Ba3Sr(O2)4 (space group C2/m)
functional: r2SCAN+rVV10
shear modulus μ: 43 GPa
E-modulus: 111 GPa

niobium molybdenum oxide NbMo2O3 (space group P4/mmm), (001) slab
functional: DFT (PBEsol)
surface energy γ: 1.71 J/m2

Li2CdTiTe4 (space group I-42m)
functional: r2SCAN+rVV10
atomic volume: 31.4 Å³ per atom

Li4Mg2GeSi3Te4S8 (space group P1)
functional: hybrid DFT (HSE06)
computed smallest direct band-gap energy Eg,dir: 2.43 eV
computed Eg (with SOC): 2.12 eV